First-principles data

Calculations on Mg4TaNbN6 [Cm] with HSE06 hybrid DFT yield a computed smallest direct gap of 4.121 eV.
Calculations on LuSe₈V₂Y [I4̄, no. 82] (+0.75% (001) biaxial strain) with HSE12 yield a computed smallest direct gap of 1.159 eV.
Calculations on SrAl4S7 [C2/c] with HSE06 hybrid DFT yield a computed smallest direct gap of 3.860 eV.
Calculations on GeO₄Sr₂ [P2₁/m, no. 11] with DFT (PBEsol) yield a computed smallest direct gap of 3.666 eV.